First-principles data

r2SCAN with HSE06 band edges predicts that YGe in contact with silicon(111) has an electron barrier of 0.388 eV and a hole barrier of 0.731 eV.